According to r2SCAN+rVV10, a surface Ta atom (bonded to 5 N, and to Cl of the adsorbate; 0.6 Å below the adsorbate-free surface's top heavy atom) beside reacted Cl2 (split into 2 × Cl (on Ta)) on uncovered, distorted (100) face of TaN in its cubic phase (coverage = 0.65/nm2) (remark: the thin slab distorts; the surface is metastable, as it has a lower form; other products may be lower) has a shortest Ta–N bond length of 2.21 angstrom, a largest bonded Ta–N distance of 2.36 angstrom and a substrate–adsorbate bond distance d(Ta–Cl) of 2.41 angstrom.

According to r2SCAN, bulk SiGe (F-43m) in which 1.56% of the germanium sites are occupied by thallium (impurity density 3.7×10²⁰ cm⁻³) (ordered alloy, periodically repeated neutral dopants, lattice constants fixed at the undoped r2SCAN values, no SOC) (remark: not checked against measurements) has a height of the L valley above the bottom of the conduction band in the pure host of 0.421 eV and a doping-induced shift of the L valley relative to the conduction band edge of -0.005 eV.

According to PBEsol on HSE06 geometries, chromium incorporated on the hafnium sublattice in monoclinic hafnium dioxide (space group P21/c) (charge 0, spin 1, about C1 symmetry, nucleus: Cr with 6 O at 1.80 to 2.28 Å, part of the defect and with the most spin) (remark: transition-metal guests' couplings missed their lab check; the orbital term is left out, and may be large) has an isotropic ⁵³Cr hyperfine coupling constant of 27.5 MHz and a chromium-53 anisotropic hyperfine coupling T (A∥ = a_iso + 2T) of -12.0 MHz.

According to r2SCAN + Boltzmann transport with a constant mean free path, Rb2Hg7 (space group P-3m1) (r2SCAN-optimized geometry) (remark: this method missed its lab check; the bands' parts of the mean Hall coefficient nearly cancel, so unequal scattering could change even its sign) has an ordinary Hall coefficient for B ∥ a and ω_cτ ≪ 1 at 295 K (R_H < 0 for electrons) of -4.45 ×10⁻¹⁰ m³/C, a low-field ordinary Hall coefficient R_H at 295 K for B ∥ c of 2.39 ×10⁻¹⁰ m³/C and an orientationally averaged weak-field ordinary Hall coefficient at 295 K of -2.17 ×10⁻¹⁰ m³/C.

At the B3LYP-D4/C-PCM with no outer waters level, aqueous [FeF6]³⁻ (octahedral, sextet) shows a maximum harmonic frequency ω_max of 451 1/cm.

At the CCSD(T)//PBE0-D3(BJ) level, the gas-phase reaction AsMe2I → AsMe2 + I shows a BDE_298 of 219.6 kJ mol⁻¹.

According to r2SCAN, an O atom (bonded to 3 In and 1 Ga at 1.92 to 2.34 Å) in amorphous In-Ga oxide (In:Ga = 3:1) (defect-free, quenched sample 4) (remark: such values missed their lab check; a learned potential made the glass) has a nuclear quadrupole coupling constant C_Q of ¹⁷O of 2.88 MHz and a η_Q of 0.23.

According to r2SCAN, Cl at the Σ3 (112)[1-10] symmetric tilt grain boundary in fcc Ir (one solute atom per 0.72 nm²) (remark: not checked against measurements) has a solute segregation energy at the as-cleaved fracture surface, no redistribution to more stable sites, relative to a substitutional site in bulk Ir (negative means attraction to the surface) of -5.38 eV.

At the CCSD(T)//ωB97X-D3(BJ) level, the gas-phase dissociation ZnF(NH2) → ZnF + NH2 (remark: not checked against measurements) shows a dissociation energy at 0 K of 3.62 eV.

According to PBEsol, Cl on Si sites at the (211) twin boundary in C11b WSi2 (0.85 nm² per solute atom) (remark: not checked against measurements) has a Rice-Wang ΔW_sep per solute, no solute migration to a better surface site after cleavage (< 0 embrittling) of -2.27 eV.

At the r2SCAN+rVV10 level, the reaction MoOCl4 → MoOCl3* + Cl* at a full inhibitor layer of ethanol (bound by EtOH → C2H5O* + ½ H2; 6.7 per nm²) on bare TiN(100) (1.78 nm² cell) shows a length of the reacting Mo–Cl bond in the transition-state structure of 3.06 angstrom and a length of the reacting Cl–Ti bond in the transition-state structure of 2.81 angstrom.

At the PBEsol level, Al randomly substituted for Ta in tantalum monocarbide (TaC) (space group Fm-3m) (12.0 defects per 100 lattice sites, i.e. 24% of the Ta sublattice) shows a density of 12.1 g/cm³ and a (V − V_perfect)/V_perfect at equal number of lattice sites (uncertainty ≥ 0.5 pp) of -2.7 %.

According to binary-encounter-Bethe (BEB) theory on Hartree-Fock orbitals with an ωB97M-V threshold, gaseous Si(SiH3)Cl3 (name: trichloro(silyl)silane) (remark: not checked against measurements) has a peak total electron-impact ionisation cross-section of 15.6 Å² and a position of the maximum in the electron ionisation cross-section of 68 eV.

According to HSE06-D3(BJ)//r2SCAN+rVV10, the etch step *TiF + *O + HF(g) + HF(g) → *TiF-F + *O-H + HF(g) (HF splitting its H-F bond over TiF and O, with a second HF as the proton's relay) on (110)-oriented rutile TiO2 whose fluorinated surface holds 5.2 terminal and 5.2 bridging F ligands per square nanometre (surface area of 1.15 nm² per cell) (remark: not checked against measurements; sensitive to the slab's thickness; the surface is metastable, as it has a lower form) has an E(TS) − E(adsorbed state) of 1.54 eV, an E_TS − E_separated reactants of 0.94 eV and an activation energy of the reverse reaction, measured from the adsorbed products of 0.38 eV.

According to transition-state theory on optB88-vdW//r2SCAN+rVV10, RuO4 adsorbed on a full inhibitor layer of butylamine (bound by BuNH2 → C4H10N* + ½ H2; 2.5 per nm²) on bare (0001) face of ruthenium (in-plane cell area 1.57 nm², pressure of the gas 10 Pa) (remark: not checked against measurements; with estimated vibrations) has a log10 of the equilibrium site occupancy (fraction of sites) by the intact molecule at 250 °C, neglecting reactions of 0.0.

According to PBEsol, wurtzite-structure GaN with 8.33% of its cation sites occupied by La ((0001) film, ε_xx = ε_yy = +2%, single SQS cell (Ga44La4N48)) (remark: not checked against measurements) has a basal-plane static dielectric constant at fixed strain of 12.48 and a static k value along c at fixed strain of 13.58.

According to rev-vdW-DF2, CCHCHCCC* → CCHCHC* + C2* on Al/Ir-terminated IrAl(110) has a d(C–C) at the saddle point for the bond being cleaved of 1.89 angstrom, a magnitude of the imaginary vibrational wavenumber at the saddle point, slab kept rigid of 368 1/cm, a net Bader charge on the adsorbate in the activated complex of -2.37 e and a zero-point vibrational energy correction to the forward reaction barrier of -0.08 eV.

According to rev-vdW-DF2, RhCl(PF3)2 on MnP-type RhSi(011), Si-terminated, in the b < a < c axis setting (remark: this method missed its lab check on binding energies) has a Gibbs free energy change on adsorption (harmonic) at 200 °C and 10 Pa of -2.41 eV, a Gibbs free energy change on adsorption (harmonic) at 300 °C and 10 Pa of -2.13 eV and a Gibbs free energy change on adsorption (harmonic) at 400 °C and 10 Pa of -1.85 eV.

At the HISS level, an O vacancy near the interface in HfO2/SiO2/Si(110) (1.6 Å into the amorphous SiO2 from interface 2, the first interface of SiO2 with HfO2, at a site bonded to 2 Si, Fermi level at the VBM of Si, against O2 molecules) (remark: one site in one model; not checked against measurements) shows an E_form(q = 0) of 5.23 eV.

At the LAK on r2SCAN geometries level, an O atom (bonded to 2 In and 1 Ga; 2.79 Å from the defect) at interstitial H (charge -1; as H on metal; nearest metals In at 1.7 Å, Ga at 2.9 Å, In at 2.9 Å, Ga at 3.4 Å and Ga at 3.5 Å) in low-density amorphous structure of InGaZnO4 at 5.53 grams per cubic centimetre (remark: such values missed their lab check; a learned potential made the glass; usually not the lowest form at this charge; includes a lasting rearrangement of the glass) shows a nuclear quadrupole coupling constant C_Q of ¹⁷O of 3.83 MHz.

According to HSE06, an O vacancy (charge +1; the missing O was bonded to 1 In and 3 Zn; nearest metals Zn at 1.7 Å, Zn at 1.9 Å, In at 2.1 Å, Zn at 2.5 Å and Ga at 3.6 Å) in amorphous indium gallium zinc oxide with an atomic ratio of In:Ga:Zn = 1:1:4 (remark: not checked against measurements; a learned potential made the glass; it may ionize in a larger cell) has an energy relative to the average of the states with one more and one fewer electron (positive means this form is never stable) of 0.13 eV.

According to r2SCAN on r2SCAN+rVV10 geometries, a C atom (bonded to 3 H and 2 Al) of intact adsorbed Al2Me6 on OH-terminated α-cristobalite SiO2(101) bearing 4.9 single Si–OH groups per square nanometer (coverage = 0.61/nm2) (remark: partly dissociated, with a bond stretched by over 18%) has a ground-state Bader charge of C of -0.70 e, a Q_Bader of C (final state, incl. core-hole charge) of -1.44 e and a Bader electrons gained by the adsorbate upon core-hole creation (overestimates the charge transfer) of 0.06.

According to RPBE//rev-vdW-DF2, CH3CH(C)CH3* dissociation to CH3C(C)CH3* + H* on the (110) face of the γ phase of TiAl, Al-terminated has an E_a from the adsorbed reactant of 0.92 eV.

According to r2SCAN+rVV10, the band of the skeletal bend at CH2 bonded to C and N (mixed with the antisymmetric Hf-N stretch of N bonded to two C and Hf; skeletal bend at N bonded to two C and Hf; one mode per cell) at the reacting site after the step N-H* + Hf(NEtMe)4 → N-Hf(NEtMe)3* + HNEtMe on AlN(10-10) surface with each top-layer Al capped by one NH2 and each top-layer N by one H (in-plane cell area of 0.9 nm²) (remark: noisy force constants; the product may have lower forms) has a contribution of the assigned motion to the band of 27 %.

According to PBE0-D3(BJ)/SMD//B3LYP-D4 with no outer waters, the aqueous conversion of [Ce(HSO4)(H2O)7]²⁺ (square antiprismatic, doublet, ligand bound by 1 sulfuryl O, protonated at sulfuryl O) to [Ce(HSO4)(H2O)7]²⁺ (capped square antiprismatic, doublet, ligand bound by 2 sulfuryl O, protonated at sulfuryl O) (ligand, in any protonation state: sulfate) (remark: not checked against measurements) has a standard ΔG at 25 °C of 10.2 kJ mol⁻¹.

At the ωB97M-V//ωB97X-D3(BJ) level, the gas-phase dissociation AlMe2(acac)⁺ → AlMe2⁺ + acac (acac: acetylacetonato) (remark: not checked against measurements) shows a dissociation energy at 0 K of 3.93 eV.

According to B3LYP-D4/C-PCM, TS2 for cleavage of the Si–N bond of Si(NH2)(OH)2–NHSiH3 (silicon nitride cluster model) by aqueous H3PO4 (3 further explicit waters, etchant at 1 mol/L, associative path; at this point: H transfer) has a Si–N distance to the leaving group of 1.805 angstrom and an abs(ν_imag) of 976 1/cm.

According to DD-PBE0 on HSE06 geometries, a hydrogen interstitial defect paired with phosphorus incorporated on the silicon sublattice in β-trisilicon tetranitride (+1 charge state, S = 1/2, symmetry close to C1) (remark: this charge is never the stable one) has a spin population summed over all H atoms of 0.81 electrons, a spin population summed over all N atoms of 0.18 electrons, a spin population summed over all P atoms of 0.00 electrons and a spin population summed over all Si atoms of 0.00 electrons.

According to LDA, monoclinic HfO2, space group P21/c, with Ti substituted on 18.8% of the cation sublattice (fully relaxed, single Hf26Ti6O64 SQS) (remark: not checked against measurements) has a ΔE relative to the polar Pca2_1 phase of -65.4 meV per formula unit.

At the a collision-limit estimate on CCSD(T)//PBE0-D3(BJ) with Lindemann falloff level, the gas-phase reaction AlH2(CH3CH(CH3)O) → AlH2(CH3CHO) + CH3 (remark: not checked against measurements) shows a common logarithm of an upper bound to k in s⁻¹ at 300 °C, N2 bath gas at 100 Pa of -13.1.

At the r2SCAN+rVV10//rev-vdW-DF2 level, the decomposition of surface-bound CO2 to surface-bound CO and O on Mo(110) already carrying 6.2 O adatoms per nm² (in-plane cell area 1.12 nm²) (remark: not checked against measurements) shows a ΔE of reaction with adsorbates at infinite separation of -1.58 eV.

At the DD-PBE0 on HSE06 geometries level, interstitial O in cubic Y2O3 (space group Ia-3) (charge +1, spin 1/2, about C1 symmetry, nucleus: Y with 7 O at 2.18 to 2.33 Å, 2.31 Å from the atom with the most spin) (remark: the isotropic part lacks core polarization) shows a ⁸⁹Y isotropic hyperfine coupling constant of 2.31 MHz and a ⁸⁹Y uniaxial hyperfine constant (A∥ − a_iso)/2 of 0.10 MHz.